Simulation summary

We ran DFT-HSE06 on tetragonal HgPbSe2 (space group P-4m2) (keeping the CdHgSe2 lattice) and found that its theoretical smallest direct gap is 1.136 eV.
We ran HSE12s on monoclinic Y2ZnPtO6 (space group C2/m) and found that its theoretical smallest direct gap is 3.966 eV.
When rhombohedral YClAt2 (space group R3m) (keeping the LaClAt2 lattice) is calculated with HSE06+D3, the theoretical smallest direct gap is 2.634 eV and the hole mass (harmonic mean over directions) is 0.590 m_e.
We ran PBEsol+D3(BJ) on orthorhombic CaLaCuSSe2 (space group Cmcm) and found that its theoretical smallest direct gap is 1.333 eV.
When monoclinic AgAuCdO2 (space group C2/c) is calculated with DFT-HSE06, the theoretical smallest direct gap is 1.056 eV.
We ran r2SCAN+D3(BJ) on monoclinic LiH3O2 (space group C2/m) ((001) biaxial strain, ε_∥ = +1.5%, ε_⊥ = 0) and found that its theoretical smallest direct gap is 5.727 eV.
We ran evGW@r2SCAN on monoclinic AlGaNb2O8 (space group Cm) and found that its theoretical smallest direct gap is 6.630 eV.
We ran PBEsol+D3 on rhombohedral Ga2Al5P7 (space group R3m) (uniaxially strained by +2% along [11-20], zero transverse strain) and found that its theoretical smallest direct gap is 1.812 eV.
When orthorhombic CO2 (space group Pbcn) is calculated with r2SCAN+rVV10, the theoretical smallest direct gap is 7.273 eV.
When tetragonal Pb2OSe (space group P4/nmm) is calculated with BEEF-vdW, the theoretical smallest direct gap is 1.442 eV.
When Cd2ZnS2Se (space group Imm2) is calculated with DFT-PBEsol, the theoretical smallest direct gap is 1.029 eV.
We ran r2SCAN0 on rhombohedral MgLa2TiO6 (space group R-3) and found that its theoretical smallest direct gap is 6.088 eV.
When Fr3KBr4 (space group Cmmm) is calculated with rSCAN, the theoretical smallest direct gap is 4.335 eV.
When Y2ZnSnN4 (space group Pm) is calculated with HSE12s, the theoretical smallest direct gap is 1.301 eV and the hole mass (harmonic mean over directions) is 1.301 m_e.
We ran DFT-HSE06 on monoclinic MgCdHg4S6 (space group Cm) (+1.6% strain applied along the [100] axis) and found that its theoretical smallest direct gap is 1.349 eV, its energy relative to the unstrained cell is 1.028 meV/atom and its uniaxial stress, positive in tension is 0.844 GPa.
We ran DFT-HSE06 on triclinic Mg2Hg4Se5S (space group P1) and found that its theoretical smallest direct gap is 0.899 eV and its hole mass (harmonic mean over directions) is 0.233 m_e.